Calculated properties

At the rev-vdW-DF2 level, AlH2(CH3) surface species on a RuAl(100) slab with aluminum termination shows a d_min(Al_ads-Al_surf) of 2.60 angstrom, a minimum adsorbate–surface Al–Ru distance of 2.63 angstrom, a minimum adsorbate–surface H–Al distance of 1.78 angstrom, an Al-C bond length of the adsorbed species of 1.98 angstrom, a C-H bond length of the adsorbed species of 1.10 angstrom and an Al-H bond length of the adsorbed species of 1.75 angstrom. At the rev-vdW-DF2 level, atomic Al adsorbed on Al/Sc-terminated Al3Sc(111) precovered with 13.8 Al per nm² (cell cross-section 1.16 nm^2) shows a d_min(Al_ads-Al_surf) of 2.60 angstrom. According to rev-vdW-DF2, Al(N(CH3)2)(hfac) adsorbed on Al-terminated θ-CuAl2(001) (hfac: hexafluoroacetylacetonate) has a d_min(Al_ads-Al_surf) of 2.56 angstrom, a minimum adsorbate–surface N–Al distance of 2.04 angstrom, a minimum adsorbate–surface O–Al distance of 1.92 angstrom, a minimum adsorbate–surface C–Al distance of 2.17 angstrom, an Al-N bond length of the adsorbed species of 1.93 angstrom and a C-N bond length of the adsorbed species of 1.49 angstrom. At the rev-vdW-DF2 level, AlHBr2 adsorbed on Al-terminated γ-TiAl(110) shows a d_min(Al_ads-Al_surf) of 2.59 angstrom, a minimum adsorbate–surface Al–Ti distance of 2.68 angstrom, a minimum adsorbate–surface Br–Al distance of 2.70 angstrom, a minimum adsorbate–surface H–Al distance of 1.75 angstrom, a maximum Al–Br bond distance in the adsorbate of 2.45 angstrom and an Al-H bond length of the adsorbed species of 1.77 angstrom. According to rev-vdW-DF2, AlH2Br surface species on an Al3Ti(110) slab with aluminum termination has a d_min(Al_ads-Al_surf) of 2.63 angstrom, a minimum adsorbate–surface Al–Ti distance of 2.69 angstrom, a minimum adsorbate–surface H–Al distance of 1.75 angstrom, an Al-Br bond length of the adsorbed species of 2.32 angstrom and an Al-H bond length of the adsorbed species of 1.80 angstrom.